The nearest metal to an H on metal at an O vacancy holding two H (charge +2) in non-crystalline InGaZnO4 formed by cooling at 270 kelvin per picosecond was studied in r2SCAN ΔSCF (remark: not checked against measurements; a learned potential made the glass; without the cell's charged background, about 0.2 eV higher per unit of positive charge; some sites include a lasting rearrangement of the glass), where its core-level Ga 2p binding-energy shift (relative to its element's mean in the defect-free film, mean over 5 sites where that is Ga) equals 0.41 eV, its core-level Ga 2p binding-energy shift (relative to its element's mean in the defect-free film, lowest of 5 sites where that is Ga) equals 0.21 eV and its core-level Ga 2p binding-energy shift (relative to its element's mean in the defect-free film, highest of 5 sites where that is Ga) equals 0.58 eV.

Within LAK ΔSCF on r2SCAN geometries, a Ga atom (with a share of the trapped electrons; neighbours O at 1.88, 1.96 and 1.99 Å; nearest metal Ga at 2.41 Å; 1.9 Å from the defect) at an O vacancy holding one H (charge -1; as H on metal; the missing O was bonded to 3 Ga; nearest metals Ga at 1.7 Å, Ga at 1.9 Å, Ga at 2.3 Å, Ga at 3.4 Å and Ga at 3.6 Å) in amorphous Ga2O3 (remark: not checked against measurements; a learned potential made the glass; metals trap two of the electrons, and in HSE06 such forms are almost never as stable as charge +1; without the cell's charged background, about 0.2 eV higher per unit of positive charge) is found to have a core-level Ga 2p binding-energy shift (relative to its element's mean in the defect-free film) of -0.57 eV.